compound  functional  G0W0 electron lifetime at 2 eV [fs]  G0W0 electron inelastic mean free path at 2 eV [nm]  G0W0 electron inelastic mean free path at 5 eV [nm]  G0W0 hole lifetime at 2 eV [fs]  hole λ_inel (2 eV, G₀W₀) [nm]
1T-titanium ditelluride  G₀W₀@r2SCAN  3.2  0.8  1.7  6.9  2.9